LAK on r2SCAN geometries gives an In atom (bonded to 5 O at 2.06 to 2.31 Å) in amorphous indium gallium zinc oxide with an atomic ratio of In:Ga:Zn = 1:1:4 (defect-free, quenched sample 5) (remark: such values missed their lab check, which had only other elements; a learned potential made the glass) a nuclear quadrupole interaction constant C_Q(¹¹⁵In) of -279 MHz. HSE06 on r2SCAN geometries gives an In atom (bonded to 5 O; 3.74 Å from the defect) at interstitial H (charge -1; as a hydroxyl; nearest metals In at 2.5 Å, In at 2.6 Å, In at 2.8 Å, In at 2.9 Å and In at 3.0 Å) in amorphous In2O3 (remark: such values missed their lab check, which had only other elements; a learned potential made the glass; it may ionize in a larger cell; metals trap two of the electrons, and in HSE06 such forms are almost never as stable as charge +1; includes a lasting rearrangement of the glass) a nuclear quadrupole interaction constant C_Q(¹¹⁵In) of 174 MHz. HSE06 on r2SCAN geometries predicts that an In atom (bonded to 6 O; 3.27 Å from the defect) at interstitial H (charge -1; as H on metal; nearest metals Zn at 1.7 Å, In at 1.9 Å, In at 2.7 Å, In at 3.3 Å and Ga at 3.3 Å) in amorphous indium gallium zinc oxide with an atomic ratio of In:Ga:Zn = 5:1:3 (remark: such values missed their lab check, which had only other elements; a learned potential made the glass; usually not the lowest form at this charge) has a nuclear quadrupole interaction constant C_Q(¹¹⁵In) of -240 MHz. r2SCAN with semicore states predicts that an In atom (bonded to 5 O at 2.11 to 2.38 Å) in a-In-Ga-O (cation ratio In:Ga = 3:1) (defect-free, quenched sample 7) (remark: such values missed their lab check, which had only other elements; a learned potential made the glass; the sign means little, as η is near 1) has a nuclear quadrupole interaction constant C_Q(¹¹⁵In) of 172 MHz. DFT-r2SCAN predicts that an In atom (bonded to 6 O; 3.28 Å from the defect) at an O vacancy with one H 3.5 Å away (charge -1; as H on metal; the missing O was bonded to 2 In and 1 Ga; the metals nearest to the vacant site are In at 1.7 Å, In at 1.8 Å, In at 2.1 Å, In at 3.0 Å and In at 3.6 Å) in amorphous In-Ga-Zn oxide (In:Ga:Zn = 4:1:1) (remark: such values missed their lab check, which had only other elements; a learned potential made the glass; it may ionize in a larger cell; metals trap two of the electrons, and in HSE06 such forms are almost never as stable as charge +1; the sign means little, as η is near 1) has a nuclear quadrupole interaction constant C_Q(¹¹⁵In) of 217 MHz and a η$_Q$ of 0.92. DFT-r2SCAN predicts that an In atom (bonded to 5 O; 3.07 Å from the defect) at interstitial H (charge -1; as a hydroxyl; nearest metals Zn at 2.5 Å, Zn at 2.7 Å, In at 2.8 Å, In at 2.8 Å and In at 2.9 Å) in a-In-Zn-O (cation ratio In:Zn = 5:1) (remark: such values missed their lab check, which had only other elements; a learned potential made the glass; it may ionize in a larger cell; metals trap two of the electrons, and in HSE06 such forms are almost never as stable as charge +1) has a nuclear quadrupole interaction constant C_Q(¹¹⁵In) of 209 MHz and a η$_Q$ of 0.35. HSE06 on r2SCAN geometries predicts that an In atom (with a share of the trapped electrons; neighbours O at 2.09, 2.14 and 2.22 Å; nearest metal In at 2.83 Å; 1.82 Å from the defect) at an O vacancy holding one H (charge -1; as H on metal; the missing O was bonded to 2 In and 2 Ga; nearest metals In at 1.8 Å, Ga at 2.0 Å, In at 2.1 Å, Ga at 2.5 Å and Ga at 3.7 Å) in amorphous In-Ga oxide (In:Ga = 1:2) (remark: such values missed their lab check, which had only other elements; a learned potential made the glass; metals trap two of the electrons, and in HSE06 such forms are almost never as stable as charge +1) has a nuclear quadrupole interaction constant C_Q(¹¹⁵In) of -324 MHz and a η$_Q$ of 0.85. DFT-r2SCAN gives an In atom (with a share of the trapped electrons; neighbours O at 2.13, 2.13 and 2.22 Å; nearest metal Ga at 2.95 Å; 1.57 Å from the defect) at an O vacancy (charge 0; the missing O was bonded to 2 In and 1 Ga; nearest metals In at 1.6 Å, Ga at 1.7 Å, In at 2.4 Å, Zn at 3.3 Å and In at 3.6 Å) in amorphous indium gallium zinc oxide with an atomic ratio of In:Ga:Zn = 5:1:6 (remark: such values missed their lab check, which had only other elements; a learned potential made the glass; it may ionize in a larger cell) a nuclear quadrupole interaction constant C_Q(¹¹⁵In) of 241 MHz and a η$_Q$ of 0.60. LAK on r2SCAN geometries gives an In atom (bonded to 6 O and 1 H; to 5 O without the defect; 2.15 Å from the defect) at interstitial H (charge -1; as H on metal; nearest metals In at 1.8 Å, In at 2.1 Å, Ga at 2.7 Å, In at 3.2 Å and Ga at 3.4 Å) in a-In-Ga-O (cation ratio In:Ga = 1:1) (remark: such values missed their lab check, which had only other elements; a learned potential made the glass; usually not the lowest form at this charge; includes a lasting rearrangement of the glass) a nuclear quadrupole interaction constant C_Q(¹¹⁵In) of 178 MHz. DFT-r2SCAN gives an In atom (bonded to 6 O; 3.09 Å from the defect) at interstitial H (charge -1; as H on metal; nearest metals In at 1.9 Å, In at 2.0 Å, Ga at 2.7 Å, In at 3.1 Å and Zn at 3.2 Å) in amorphous indium gallium zinc oxide with an atomic ratio of In:Ga:Zn = 2:3:1 (remark: such values missed their lab check, which had only other elements; a learned potential made the glass; usually not the lowest form at this charge; includes a lasting rearrangement of the glass) a nuclear quadrupole interaction constant C_Q(¹¹⁵In) of -93 MHz and a η$_Q$ of 0.84. HSE06 on r2SCAN geometries gives an In atom (bonded to 6 O; to 5 O without the defect; 2.58 Å from the defect) at interstitial H (charge +1; as a hydroxyl; nearest metals In at 2.6 Å, In at 2.6 Å, In at 2.8 Å, Ga at 2.8 Å and Ga at 3.0 Å) in amorphous In-Ga oxide (In:Ga = 2:1) (remark: such values missed their lab check, which had only other elements; a learned potential made the glass) a nuclear quadrupole interaction constant C_Q(¹¹⁵In) of -308 MHz. DFT-r2SCAN gives an In atom (bonded to 5 O; 2.25 Å from the defect) at an O vacancy (charge +2; the missing O was bonded to 3 In and 1 Zn; nearest metals Zn at 2.0 Å, In at 2.2 Å, In at 2.6 Å, Zn at 2.8 Å and In at 3.2 Å) in amorphous In-Ga-Zn oxide (In:Ga:Zn = 2:1:2) (remark: such values missed their lab check, which had only other elements; a learned potential made the glass) a nuclear quadrupole interaction constant C_Q(¹¹⁵In) of 215 MHz and a η$_Q$ of 0.40. DFT-r2SCAN gives an In atom (neighbours O at 2.06, 2.08, 2.15, 2.18 and 2.23 Å; nearest metal Ga at 3.06 Å; 2.29 Å from the defect) at an O vacancy (charge +2; the missing O was bonded to 1 In and 2 Ga; nearest metals Ga at 2.1 Å, In at 2.3 Å, Ga at 3.1 Å, Ga at 3.5 Å and In at 3.6 Å) in amorphous In-Ga oxide (In:Ga = 1:5) (remark: such values missed their lab check, which had only other elements; a learned potential made the glass) a nuclear quadrupole interaction constant C_Q(¹¹⁵In) of 191 MHz and a η$_Q$ of 0.67. LAK on r2SCAN geometries predicts that an In atom (bonded to 6 O; 2.53 Å from the defect) at interstitial H (charge +1; as a hydroxyl; nearest metals Zn at 2.4 Å, Zn at 2.4 Å, In at 2.5 Å, In at 2.6 Å and In at 2.7 Å) in amorphous In-Ga-Zn oxide (In:Ga:Zn = 2:1:3) (remark: such values missed their lab check, which had only other elements; a learned potential made the glass; the sign means little, as η is near 1) has a nuclear quadrupole interaction constant C_Q(¹¹⁵In) of -160 MHz. LAK on r2SCAN geometries gives an In atom (bonded to 5 O at 2.04 to 2.22 Å) in amorphous In-Ga-Zn oxide (In:Ga:Zn = 1:4:1) (defect-free, quenched sample 3) (remark: such values missed their lab check, which had only other elements; a learned potential made the glass) a nuclear quadrupole interaction constant C_Q(¹¹⁵In) of 126 MHz. DFT-r2SCAN predicts that an In atom (bonded to 5 O; 3.77 Å from the defect) at interstitial H (charge +1; as a hydroxyl; nearest metals Zn at 2.5 Å, In at 2.5 Å, In at 2.8 Å, In at 2.9 Å and Ga at 2.9 Å) in amorphous indium gallium zinc oxide with an atomic ratio of In:Ga:Zn = 3:1:2 (remark: such values missed their lab check, which had only other elements; a learned potential made the glass) has a nuclear quadrupole interaction constant C_Q(¹¹⁵In) of 129 MHz and a η$_Q$ of 0.56. DFT-r2SCAN gives an In atom (bonded to 6 O; 3.60 Å from the defect) at an O vacancy (charge 0; the missing O was bonded to 2 Ga and 1 Zn; nearest metals Ga at 1.5 Å, Ga at 1.7 Å, Zn at 2.1 Å, Ga at 3.2 Å and In at 3.5 Å) in amorphous indium gallium zinc oxide with an atomic ratio of In:Ga:Zn = 10:1:1 (remark: such values missed their lab check, which had only other elements; a learned potential made the glass; it may ionize in a larger cell; the sign means little, as η is near 1) a nuclear quadrupole interaction constant C_Q(¹¹⁵In) of -173 MHz and a η$_Q$ of 0.93. DFT-r2SCAN gives an In atom (neighbours O at 2.09, 2.10, 2.28 and 2.29 Å; H at 1.91 Å; nearest metal Ga at 3.19 Å; 1.91 Å from the defect) at an O vacancy holding one H (charge +1; as H on metal; the missing O was bonded to 4 In; nearest metals In at 2.1 Å, In at 2.2 Å, In at 2.6 Å, In at 2.6 Å and In at 3.7 Å) in amorphous In-Ga-Zn oxide (In:Ga:Zn = 3:1:1) (remark: such values missed their lab check, which had only other elements; a learned potential made the glass) a nuclear quadrupole interaction constant C_Q(¹¹⁵In) of -276 MHz and a η$_Q$ of 0.78. DFT-r2SCAN predicts that an In atom (with a share of the trapped electrons; neighbours O at 2.15, 2.25 and 2.48 Å; nearest metal Zn at 2.71 Å; 2.31 Å from the defect) at an O vacancy holding one H (charge -1; as H on metal; the missing O was bonded to 2 In and 2 Zn; nearest metals Zn at 1.8 Å, Zn at 2.0 Å, In at 2.3 Å, In at 2.7 Å and Zn at 3.4 Å) in amorphous In-Zn oxide (In:Zn = 1:5) (remark: such values missed their lab check, which had only other elements; a learned potential made the glass; it may ionize in a larger cell; metals trap two of the electrons, and in HSE06 such forms are almost never as stable as charge +1) has a nuclear quadrupole interaction constant C_Q(¹¹⁵In) of 268 MHz and a η$_Q$ of 0.50. LAK on r2SCAN geometries predicts that an In atom (bonded to 5 O at 2.05 to 2.23 Å) in amorphous In-Zn oxide (In:Zn = 2:1) (defect-free, quenched sample 3) (remark: such values missed their lab check, which had only other elements; a learned potential made the glass) has a nuclear quadrupole interaction constant C_Q(¹¹⁵In) of -221 MHz. LAK on r2SCAN geometries gives an In atom (bonded to 5 O; to 6 O without the defect; 2.35 Å from the defect) at an O vacancy (charge +2; the missing O was bonded to 2 In, 1 Ga and 1 Zn; nearest metals In at 2.3 Å, In at 2.5 Å, Ga at 2.5 Å, Zn at 2.5 Å and In at 3.3 Å) in amorphous indium gallium zinc oxide with an atomic ratio of In:Ga:Zn = 1:2:1 (remark: such values missed their lab check, which had only other elements; a learned potential made the glass) a nuclear quadrupole interaction constant C_Q(¹¹⁵In) of 301 MHz. DFT-r2SCAN gives an In atom (bonded to 5 O; 2.68 Å from the defect) at an O vacancy holding two H (charge 0; as one H on metal and a hydroxyl; the missing O was bonded to 3 In; nearest metals In at 2.0 Å, In at 2.2 Å, In at 2.3 Å, Zn at 3.0 Å and In at 3.2 Å) in am-InGaZnO$_4$ (remark: such values missed their lab check, which had only other elements; a learned potential made the glass; includes a lasting rearrangement of the glass) a nuclear quadrupole interaction constant C_Q(¹¹⁵In) of 411 MHz and a η$_Q$ of 0.24. LAK on r2SCAN geometries predicts that an In atom (bonded to 5 O; to 6 O without the defect; 2.54 Å from the defect) at an O vacancy with one H 2.4 Å away (charge -1; as H on metal; the missing O was bonded to 1 In, 1 Ga and 2 Zn; the metals nearest to the vacant site are In at 1.7 Å, In at 1.9 Å, Ga at 2.5 Å, In at 2.5 Å and In at 3.4 Å) in amorphous indium gallium zinc oxide with an atomic ratio of In:Ga:Zn = 3:2:1 (remark: such values missed their lab check, which had only other elements; a learned potential made the glass; it may ionize in a larger cell; metals trap two of the electrons, and in HSE06 such forms are almost never as stable as charge +1) has a nuclear quadrupole interaction constant C_Q(¹¹⁵In) of 291 MHz. DFT-r2SCAN gives an In atom (bonded to 5 O; 3.75 Å from the defect) at an O vacancy holding one H (charge +1; as H on metal; the missing O was bonded to 1 In and 3 Zn; nearest metals In at 1.8 Å, Zn at 2.1 Å, Zn at 2.3 Å, Zn at 3.1 Å and Zn at 3.3 Å) in a-In-Zn-O (cation ratio In:Zn = 1:1) (remark: such values missed their lab check, which had only other elements; a learned potential made the glass; includes a lasting rearrangement of the glass) a nuclear quadrupole interaction constant C_Q(¹¹⁵In) of -86 MHz and a η$_Q$ of 0.32.